Calculated properties

amorphous Ga2O3, reaction Ga-O + NH3 → Ga-NH2 + H-O of one molecule with one Ga-O bond, at one 1.88 Å bond picked as typical, with the attacked Ga bonded to 4 O, and the leaving O to 3 Ga at angles of 123° and 136° to the bond
functional: rev-vdW-DF2 on r2SCAN+rVV10 geometries
remark: barely checked against measurements; a learned potential made the glass; other bonds change too; probably about 0.2 eV too low, to judge by coupled cluster on molecules; the search is unsure in glasses with a metal; includes the molecule's move from another atom, where it may react more easily; the attacked bond doesn't fully break
barrier height from the molecule's lowest-energy configuration adjacent to the bond: 1.31 eV